Calculated properties

Lu2Ga (I4/mmm, tetragonal) by SCAN => energy of formation -0.43 eV/atom
CuInGeS4 (I-4, tetragonal), ε_biax = +3% in the (100) plane by GGA-PBEsol (remark: doubtful) => static permittivity 10.9
Ta5Pd2 (I4/mmm), +2.4% biaxial strain in the (001) plane, other dimensions held by GGA-PBEsol => calculated band gap 0.00 eV
Li3Cu (Pmm2, orthorhombic) by PET-OMAD-S (machine-learned potential) => energy of formation 0.05 eV/atom
NbPt3 (Pm-3m, cubic), ε_biax = +1% in the (001) plane by GGA-PBEsol => lowest optical phonon at the zone centre (negative if imaginary) 99.10 cm⁻¹
CsK2BiF6 (R3) by r²SCAN (remark: without LO-TO splitting) => top optical phonon 423 cm-1
YMgAl4 (F-43m) by r²SCAN => volume 19.5 Å³/atom
SrCa3Cu (Pm-3m) by BEEF-vdW => shear modulus (Hill average) 11.71 GPa, Young's modulus (Hill average) 29.15 GPa, elastic constant C11 38.88 GPa, elastic constant C12 9.11 GPa, elastic constant C44 9.96 GPa, Poisson's ratio (Hill average) 0.245